Computed values

Calculations on the (10-11) KLiO2 surface [No. 194] with r2SCAN yield a surface energy of 0.25 J/m2.
Calculations on the (11-20) SnONH surface [No. 160] with r²SCAN+rVV10 yield a surface energy of 1.56 J/m2.
Calculations on the (310) Ti2PoO6 surface [No. 60] with r2SCAN yield a surface energy of 0.79 J/m2.
With r²SCAN+rVV10, we obtain for the (01-1) SiPF7 surface [No. 1] a surface energy of 0.11 J/m2.
With r²SCAN+rVV10, we obtain for the (101) surface of CdInGaSnP4 [P222] (remark: may be polar) a surface energy of 0.90 J/m2.
With r2SCAN, we obtain for the (110) Y4Co3Ga16 surface [No. 123] (spin polarisation off) a surface energy of 1.33 J/m2.
With r2SCAN, we obtain for the (310) NaSr3Ta4O12 surface [No. 204] a surface energy of 1.30 J/m2.
Calculations on the (101) surface of YTcRu [Ima2] with r2SCAN yield a surface energy of 2.07 J/m2.